ordered Mg₀.₅Zn₀.₅Ni₂O₄ (space group I4̄) / SevenNet-0 (machine-learned potential) / highest zone-centre vibration of the computed cell 561.4 cm⁻¹
CsHF₂ (space group I4/mcm) / LDA / highest zone-centre vibration of the computed cell 1737 cm⁻¹
ordered Hf₀.₅Ti₀.₅O₂ (space group I4̄m2) / PBEsol / highest zone-centre vibration of the computed cell 855.9 cm⁻¹
In₄AgNi₃Co₃Pd (space group Pm) / SevenNet-0 (machine-learned potential) / highest zone-centre vibration of the computed cell 247.6 cm⁻¹
MgGe₃O₄ (space group P2₁/m) / SevenNet-l3i5 (machine-learned potential) / highest zone-centre vibration of the computed cell 549.3 cm⁻¹
ordered LiTa₀.₅Nb₀.₅O₃ (space group R3) / PBE / highest zone-centre vibration of the computed cell 870.0 cm⁻¹ / energy of mixing from LiNbO3 and LiTaO3 in the R3c structure 2.110 meV/atom
MgSn4Se3Te2 (space group Cm) / SevenNet-0 (machine-learned potential) / highest zone-centre vibration of the computed cell 200.7 cm⁻¹
Ti₂ZrSr₃O₉ (space group P3̄m1) / PBEsol / highest zone-centre vibration of the computed cell 845.0 cm⁻¹
Al₃YN₄ (space group Pmmm) / PET-OMAD-S (machine-learned potential) / highest zone-centre vibration of the computed cell 776.5 cm⁻¹
PbIBr, isolated sheet / PET-OMat-S (machine-learned potential) / highest zone-centre vibration of the computed cell 124.7 cm⁻¹
Ga4AsP3 (space group P-43m) / PBE / highest zone-centre vibration of the computed cell 338.2 cm⁻¹ / energy of mixing from GaP and GaAs in the F-43m structure 7.255 meV/atom
CuCdSeSO₈ (space group Cm) / MACE-MPA-0 (machine-learned potential) / highest zone-centre vibration of the computed cell 1054 cm⁻¹
Cd₄YSbS₃O (space group Pmmm) / MACE-MPA-0 (machine-learned potential) / highest zone-centre vibration of the computed cell 333.7 cm⁻¹
B₂CS, isolated sheet / PET-OMAD-S (machine-learned potential) / highest zone-centre vibration of the computed cell 958.4 cm⁻¹
zinc-blende Si₀.₅Sn₀.₅ / BLYP / highest zone-centre vibration of the computed cell 314.7 cm⁻¹
sphalerite-type CdTe / SevenNet-l3i5+D3(BJ) (machine-learned potential) / highest zone-centre vibration of the computed cell 152.1 cm⁻¹